First-principles data

Q: What does HSE06 ΔSCF on r2SCAN+rVV10 geometries give for a surface Zn atom (bonded to 4 O, and to Cl of the adsorbate; 1.0 Å below the adsorbate-free surface's top heavy atom) beside intact adsorbed BCl3 on hydroxyl-terminated wurtzite ZnO(0001) with bridging OH at a surface density of 5.6 nm⁻² (coverage 0.92 per nm²) (remark: its lab check passed, but had no case like this; the slab has an unscreened polarization field; the slab's own field lowers the top's lines by roughly 0.2 eV against the substrate's; its calibration, in a metal, may not carry over; at best metastable, as a reacted form is lower; a bond of the surface opens)?
A: The core-level Zn 2p3/2 binding energy (from the vacuum level of the adsorbate-free surface, calibrated to one measured line) is 1024.14 eV.

Task: estimate the HSE06 result for In substituting for P near the pseudomorphic In0.5Ga0.5As/InP(001) interface (2.1 Å into the InP from interface 1, at a site bonded to 4 In) (remark: one site in one model; this method missed its lab check).
Answer: transition level above valence band of In0.5Ga0.5As (+1/0) 0.15 eV, transition level below conduction band of In0.5Ga0.5As (+1/0) 0.37 eV, transition level above valence band of InP (+1/0) 0.61 eV, transition level below conduction band of InP (+1/0) 0.71 eV, transition level above valence band of In0.5Ga0.5As (0/-1) 0.49 eV and transition level below conduction band of In0.5Ga0.5As (0/-1) 0.03 eV

Task: estimate the PBEsol on r2SCAN geometries result for yttrium diffusing by the vacancy mechanism in RuSi (ruthenium monosilicide) (Pm-3m) (on Si's site, paired with a vacancy of Si) (remark: not checked against measurements).
Answer: solute-vacancy binding energy (positive if they attract) -0.01 eV

Task: estimate the RPBE result for a single Mo adatom at an A step (with a square microfacet) of Pt(111) (remark: the same calculation in r2SCAN+rVV10 missed its lab check on barriers; the adatom is metastable, as it's lower once it enters or rearranges the surface; it may sink or react before it hops; functionals disagree on its spin).
Answer: hopping barrier on the upper terrace 0.236 eV, hopping barrier along the step's foot 0.988 eV, barrier for descending the step by a hop, from its upper edge 0.953 eV, Ehrlich-Schwoebel barrier by a hop (descent saddle less terrace saddle) 0.553 eV, barrier for descending the step by exchange, from its upper edge 0.080 eV and Ehrlich-Schwoebel barrier by exchange (descent saddle less terrace saddle) -0.320 eV

Q: What does DD-PBE0 on HSE06 geometries give for the W_In–N_O center in InGaZnO4 (indium gallium zinc oxide) (P2/m) (Ga and Zn ordered in rows, charge +1, spin 1/2, on the In site with 6 O at a mean 2.19 Å and the O site with 1 Ga and 3 In at a mean 2.15 Å, about Cs symmetry, nucleus: O with 1 Zn at 2.02 Å, 1 W at 2.05 Å and 2 In at 2.19 to 2.24 Å, 2.05 Å from the atom with the most spin, mean of 2 alike) (remark: sensitive to the k-mesh)?
A: The isotropic ¹⁷O hyperfine coupling a is -7.16 MHz, the axial ¹⁷O hyperfine coupling b (A∥ = a + 2b) is -4.40 MHz, the quadrupole coupling eQVzz/h of ¹⁷O is -1.45 MHz and the net spin on the atom (in its Voronoi cell) is 0.045 electrons.

Task: estimate the optB88-vdW//rev-vdW-DF2 result for adsorbed CH3CHI on the ruthenium (0001) surface already bearing 1.9 methylcyclopentadienyl groups per square nanometer (1.59 nm² cell) (remark: the same calculation in rev-vdW-DF2 missed its lab check on clean surfaces; an adsorbed state may be short-lived; the clean surface's cell may differ in width).
Answer: change in adsorption energy from the clean surface (positive if weaker) -0.01 eV

Task: estimate the r2SCAN on PBEsol geometries result for Zr randomly substituted for Sc in Al3Sc (scandium trialuminide) (Pm-3m) (12.0 per 100 lattice sites, or 48% of the Sc sites).
Answer: rough share of the projected density of states at the Fermi level (on Sc) 34 %, rough share of the projected density of states at the Fermi level (on Al) 33 % and rough share of the projected density of states at the Fermi level (on Zr) 33 %

Task: estimate the HISS result for the point defect Co_Ti in rutile titania (P42/mnm) (net spin 2 μB at charge +1 and 1 μB at charge 0) (remark: one charge is never the lowest (negative U); the same atoms are lower as another defect; a lower electronic state was found; a real capture probably passes through an excited state; depends on the cell's size; from an extrapolated curve; such barriers missed their lab check, and real ones can be far lower).
Answer: classical capture barrier from the configuration-coordinate curves (electron capture at charge +1) 0.66 eV and Marcus capture barrier (electron capture at charge +1) 0.21 eV

Q: What does rev-vdW-DF2//r2SCAN+rVV10 give for the reaction 1/2 F2(g) → F(surface) on initially bare Rh(111), after adsorbing 5.4 F per nm² (0.75 nm² cell) (remark: r2SCAN+rVV10 missed its lab check; r2SCAN+rVV10's magnetism here may be an artefact)?
A: The mean reaction energy (from zero up to this coverage) is -2.53 eV and the mean reaction energy (from 4.0 per nm² up to this coverage) is -2.37 eV.

Q: What does RPBE//r2SCAN+rVV10 give for the reaction H2O(g) → OH* + H* (dissociative adsorption; OH goes to the In atom and H to the P atom) at two bonded surface atoms (bare In and bare P) on bare (110) face of InP (1.47 nm² cell) (remark: not checked against measurements)?
A: The adsorption energy before reaction (negative if bound) is -0.49 eV, the reaction energy (from the separated reactants to the product) is 0.80 eV and the reaction energy (from the separated reactants to the product, at the best site found) is -0.06 eV.

Q: What does HSE06-D3(BJ)//r2SCAN+rVV10 give for the reaction GeH4(g) → GeH3* + H* (dissociative adsorption; GeH3 goes to the Ga atom and H to the As atom) at two bonded surface atoms (bare Ga and bare As) on GaAs(110) clean surface (1.35 nm² cell) (remark: r2SCAN+rVV10 missed its lab check on barriers)?
A: The activation barrier (from the adsorbed state) is 1.19 eV, the transition-state energy (relative to the separated reactants) is 0.71 eV, the reverse barrier is 0.91 eV and the overall barrier (largest rise from any state to a later one) is 1.19 eV.

Q: What does HSE06-D3(BJ) on r2SCAN+rVV10 geometries give for a parallel bilayer of GaSe-type AlSe on SnS2 in AbC CaaC stacking (sites lettered from the bottom, anions in capitals, strained to a common lattice) (remark: not checked against measurements; sensitive to the layer spacing, which this method didn't relax)?
A: The energy relative to AbC AbbA stacking is 103.99 meV per unit cell.

Q: What does PBEsol give for polar orthorhombic (Pca21) ZrO2 with Lu on 6.25% of the cation sites and compensating vacancies on 1.56% of the O sites ((001) film at 0% biaxial strain, one quasi-random Zr30Lu2O63 cell, uniform polarization reversal with the polar and spacer layers swapping roles) (remark: not checked against measurements)?
A: The switching barrier is 35.3 meV per formula unit, the energy of the reversed state relative to the start, with the dopants left in place is 14.3 meV per formula unit and the spontaneous polarization (half the charge switched along c) is 49.2 μC/cm².

Q: What does DD-RSH-CAM give for Na on In's site in InAlP2 (P-4m2) (remark: a charge may not be stable)?
A: The transition level above valence band (0/-1) is 0.59 eV and the transition level below conduction band (0/-1) is 1.79 eV.

Task: estimate the r²SCAN result for an O atom (bonded to 3 Ga; 2.72 Å from the defect) at interstitial H (charge -1; as H on metal; nearest metals Zn at 1.7 Å, Ga at 1.7 Å, Zn at 2.8 Å, Ga at 3.1 Å and Ga at 3.1 Å) in Ga-Zn-O in the amorphous phase (Ga:Zn at. ratio 5:1) (remark: such values missed their lab check; a learned potential made the glass; usually not the lowest form at this charge).
Answer: quadrupole coupling C_Q of ¹⁷O 5.44 MHz and field-gradient asymmetry η 0.66

Q: What does r2SCAN ΔSCF on HSE06 geometries give for a Si atom (bonded to 2 O at 1.64 to 1.69 Å and 2 N at 1.69 to 1.77 Å; bonded to the added N; 1.7 Å into the amorphous Si4O5N2 from the interface) at an O vacancy with added NH (charge 0; 0.2 Å into the amorphous Si4O5N2 from the interface) in a stack of Si4O5N2 film on the Si(001) substrate (remark: atoms' shifts narrowly missed their lab check; one small model of the interface; the frozen core made Si's shifts 12% too large in test molecules)?
A: The core-level Si 2p binding-energy shift (relative to the same atom without the defect) is -0.44 eV.

Task: estimate the TASK on r2SCAN geometries result for heavily carbon-doped BAs (F-43m, 2.3×10²¹ dopant atoms/cm³ on 6.25% of the arsenic sites) (periodic array of neutral dopants, at the undoped r2SCAN lattice, no spin-orbit coupling) (remark: not checked against measurements).
Answer: band velocity relative to the undoped band's (corrected for the array's band folding, at the Fermi surface) 0.98, spectral weight kept by the unfolded band (at the Fermi surface) 95 %, share of the band on C (at the Fermi surface) 2.9 % and share of the band on the replaced atom before doping (at the Fermi surface) 3.6 %

Q: What does optB86b-vdW on r2SCAN geometries give for Ca on Ti's site in TiN (Fm-3m) (remark: not checked against measurements)?
A: The solution energy (against bulk Ca and bulk Ti) is 2.17 eV.

Q: What does r2SCAN on r2SCAN+rVV10 geometries give for an I atom (bonded to Ti, and to Si of the surface) of intact adsorbed TiI4 on clean CoSi2(111) surface with Si–Co–Si trilayer termination (coverage 0.91 per nm²) (remark: partly dissociated, with a bond stretched by over 18%; at best metastable, as a reacted form is lower)?
A: The Bader charge of I (ground state) is -0.42 e, the Bader charge of I (with the core hole, counting its charge) is 0.01 e and the adsorbate's gain of Bader electrons with the core hole (which overstates the charge transfer) is 0.74.

Task: estimate the r2SCAN+rVV10 result for the reaction O-H* + AsCl3 → O-AsCl2* + HCl (first ligand exchange) on hydroxylated α-Al2O3(0001), with 15.3 bridging OH per nm² (1.37 nm² cell) (remark: not checked against measurements).
Answer: adsorption energy before reaction (negative if bound) -0.82 eV, reaction energy (from the separated reactants to the separated products) -0.31 eV, reaction energy (from the separated reactants to the adsorbed products, before desorption) -0.88 eV and desorption energy of the gaseous product 0.58 eV

Task: estimate the r²SCAN result for TiAl (titanium monoaluminide) (P4/mmm) (L10 structure, under a constant hydrostatic tension of 2 GPa, in tension along [001], other stresses relaxed, stress and strain counted from the hydrostatic state).
Answer: volume change (at 1% tensile strain) 0.4 % and volume change (at 2.5% tensile strain) 1.0 %

Q: What does rev-vdW-DF2 give for a Ta monomer on bare ZrN(100) (remark: the same calculation in r2SCAN+rVV10 missed its lab check on metal adatoms; the program warned about an electronic state)?
A: The adsorption energy from the free atom (negative if bound) is -4.793 eV.

Q: What does HISS + one-dimensional multiphonon theory with HSE06 coupling give for the Fe_i–In_Si center in Si (elemental silicon) (net spin 4 μB at charge +1 and 3 μB at charge 0) (remark: from an extrapolated curve; such values missed their lab check badly, and real capture can be far faster)?
A: The direct multiphonon capture cross-section at 300 K (hole capture at charge 0) is 6.3e-17 cm².

Q: What does RPBE + harmonic transition-state theory on rescaled r2SCAN geometries and vibrations give for carbon interstitial migration in Ru2Al3 (I4/mmm) (in the slowest direction, within the (001) plane) (remark: not checked against measurements)?
A: The log10 of the diffusivity in m²/s (100 °C) is -29.2, the log10 of the diffusivity in m²/s (400 °C) is -18.9, the log10 of the diffusivity in m²/s (800 °C) is -14.1, the activation energy of diffusion (Arrhenius slope at 400 °C) is 1.72 eV and the log10 of the diffusion prefactor D0 in m²/s (400 °C) is -6.0.

Q: What does PBEsol on HSE06 geometries give for the In_Sn–F_O center in tetragonal rutile stannic oxide (charge +1, spin 1/2, about Cs symmetry, nucleus: Sn with 6 O at 2.05 to 2.08 Å, 4.87 Å from the atom with the most spin, mean of 2 alike)?
A: The net spin on the atom (in its Voronoi cell) is -0.001 electrons.

Q: What does r2SCAN ΔSCF on HSE06 geometries give for an O atom (bonded to 3 Al at 1.76 to 1.83 Å; 3.4 Å from the defect's centre; 4.1 Å into the amorphous Al2O3 from the interface) at an O vacancy with 2 N in place of 2 O beside it (charge 0; 0.7 Å into the amorphous Al2O3 from the interface) in a stack of amorphous Al2O3/amorphous InGaZn4O7 heterostructure (remark: atoms' shifts narrowly missed their lab check; one small model of the interface; includes a wider rearrangement of the stack; atoms move off their sites)?
A: The core-level O 1s binding-energy shift (relative to the same atom without the defect) is 0.52 eV.

Q: What does HSE06 give for C on O's site next to Y on Hf's site in monoclinic HfO2 (P21/c) (in its lowest form at each charge) (remark: not checked against measurements)?
A: The relaxation volume (charge +2, Fermi level at the valence band top) is 4.5 Å³ and the relaxation volume (charge +2, Fermi level at the conduction band bottom) is 4.7 Å³.

Task: estimate the r2SCAN+rVV10 result for a free-standing (100) slab of polar orthorhombic (Pca21) HfO2 with 6 cation layers (polar axis c, 1×2 cell, bare, doped with 1 Ce for Hf per 51 Å² cell, dopants in the outermost cation layer) (remark: not checked against measurements; includes a lasting rearrangement of the host).
Answer: mean change on doping in the bond vectors of cation layer 1 (counted from the face near the dopants) 0.59 Å, mean change on doping in the bond vectors of cation layer 2 (counted from the face near the dopants) 0.21 Å, mean change on doping in the bond vectors of cation layer 3 (counted from the face near the dopants) 0.04 Å, mean change on doping in the bond vectors of cation layer 4 (counted from the face near the dopants) 0.02 Å, mean change on doping in the bond vectors of cation layer 5 (counted from the face near the dopants) 0.01 Å and mean change on doping in the bond vectors of cation layer 6 (counted from the face near the dopants) 0.01 Å

Task: estimate the RPBE//rev-vdW-DF2 result for CH2CHCH on Al/Cu-terminated θ-CuAl2(101) (remark: the same calculation in rev-vdW-DF2 missed its lab check).
Answer: formation energy (against CH4(g) and H2(g)) 4.07 eV

Q: What does RPBE//rev-vdW-DF2 give for the reaction Ir(acac)(CO)2* → Ir(acac)(CO)* + CO* on Ir(211) precovered with 2.2 Si per nm² (1.82 nm² cell, acac: acetylacetonate) (remark: the top lies below the separated reactants or products)?
A: The activation barrier from the adsorbed reactant is -0.27 eV and the energy of the transition state relative to the gas-phase reactant is -1.19 eV.

Task: estimate the transition-state theory with Eckart tunneling on r2SCAN-D4//ωB97X-D3(BJ) result for the gas-phase ligand exchange SiH2I2 + Al(N(CH3)2)3 → SiH2IN(CH3)2 + Al(N(CH3)2)2I (remark: not checked against measurements; overstated, as the saddle lies below the reactants).
Answer: log10 of the rate constant in cm³ molecule⁻¹ s⁻¹ (100 °C, high-pressure limit) -16.2, log10 of the rate constant in cm³ molecule⁻¹ s⁻¹ (200 °C, high-pressure limit) -16.1, log10 of the rate constant in cm³ molecule⁻¹ s⁻¹ (300 °C, high-pressure limit) -16.0 and log10 of the rate constant in cm³ molecule⁻¹ s⁻¹ (400 °C, high-pressure limit) -16.0

Task: estimate the PBEsol result for the band of the Si-O stretch of OH bonded to Si (mixed with the bend of OH bonded to Si; motion of the slab's own bonds; the higher in wavenumber of 2 such; one mode per cell) at the reacting site before the step O-SiMe3* + ZrCp(NMe2)3 → O-Zr(C5H5)(NMe2)2* + SiMe3(NMe2) (earlier: SiMe3(NMe2) binds at O-H and loses NMe2 as HNMe2) on α-cristobalite SiO2(101) with 4.9 single silanols per nm² (1.6 nm² cell).
Answer: mean length of the stretching bonds 1.643 Å